Computed values

When AlGaS2Te (Pmm2) is calculated with HSE06 (remark: doubtful), the m_e* is 0.49 mₑ.

We ran rVV10 on C6N6O3 (P2_1) (at 2 gigapascals) and found that its average volume per atom is 11 Å³ per atom.

When TiTaIrRu5 (Pmm2) is calculated with HSE06, the DOS near E_F (about ±0.2 eV) is 0.840 states/eV per atom.

When the La-Pd-Sn compound LaPdSn2 (Cmcm) is calculated with HSE06 (remark: doubtful: the k-mesh, or the interpolation on it, may be too coarse), the DOS near E_F (about ±0.2 eV) is 0.365 states/eV per atom.

When GdAgOSe (P4/nmm) is calculated with HSE06, the E_f is -2.1 eV atom⁻¹.

When manganese ruthenium germanide (Mn4RuGe) (Cmmm) is calculated with HSE06 (remark: doubtful), the E_f is 0.0 eV atom⁻¹.

We ran OFR2 on LaAlO (P4/nmm) and found that its DOS near E_F (about ±0.2 eV) is 0.538 states/eV per atom.

When the Au-Hg compound AuHg4 (I4/mmm) (using the AuAg4 cell parameters) is calculated with HSE06, the DOS near E_F (about ±0.2 eV) is 0.284 states/eV per atom.

When CH3SiNO (Pnma) (at 4 GPa) is calculated with GW (G0W0@HSE06), the calculated electronic band gap is 8.9 eV.

When platinum tantalum bromide (PtTaBr6) (C2/m) is calculated with r²SCAN+rVV10, the average volume per atom is 29 Å³ per atom.

When the Co-Cu-Al compound Co3Cu3Al2 (Amm2) is calculated with PBEsol, the density is 7.730 g/cm3, the average nearest-neighbour interatomic distance is 2.489 angstrom, the lattice constant a is 4.092 angstrom, the cell length b is 5.041 angstrom, the c lattice constant is 8.777 angstrom and the avg. NN distance at the Al site (12 neighbors) is 2.525 angstrom.

We ran PBEsol on the Pt-Cu-Tl compound PtCu6Tl (P-6m2) and found that its E_f is 0.0 eV atom⁻¹.

We ran HSE06 on zirconium molybdenum tungsten oxide (ZrMoWO8) (Cm) and found that its m_e* is 0.86 mₑ.

When sodium thorium antimonide (Na2ThSb2) (P-3m1) (+2.25% shear deformation between [1-100] and [11-20]) is calculated with PBEsol, the calculated electronic band gap is 0.8 eV.

We ran PBEsol on the Zr-V-Cr-Ir compound Zr8V3CrIr4 (Pm-3m) and found that its magnetization M is 0.3 μ_B/atom.

When C6H4BClF3AsO2 (C2/c) is calculated with MS-B86bl (remark: doubtful: it includes the strain energy of another functional's geometry), the E_f is -0.6 eV atom⁻¹.